Simulation summary

According to PBE0-D3(BJ)/SMD//B3LYP-D4, the aqueous oxidation of the Si-Si bond of Si(OSiH3)3-SiH3 (a cluster model of silicon under its native oxide) by HO2⁻ (reactants plus 3 explicit H2O, etchant conc. 1 M, multistep oxidative route) (remark: this method missed its lab check; no saddle was found, so a constrained structure stands in for it) has a ΔG_TS1 relative to the sum of the isolated reactants (Si–O bond making, T = 25 °C) of 40.1 kJ/mol.